First-principles data

compound & space group & case & theory & result \\
\hline
Ag2CuPSe4 & I-4, No. 82 & neutral copper vacancy & DFT (r2SCAN) & total magnetic moment change ΔM upon vacancy formation 0.00 μ_B \\
RbHf2Zr2TiN6 & P-3m1, No. 164 & - & DFT (r2SCAN) & cell volume per atom 12.8 Å³/atom \\